Computed values

Formula & Space group & System & Functional & Remark & Surface energy γ [J m-2] \\
\hline
(010) BaPtBi$_3$ surface & Pmn2$_1$, orthorhombic & slab thickness = 13.1 Å & vdW-DF3-opt2 & doubtful: it includes the strain energy of another functional's geometry & 0.43 \\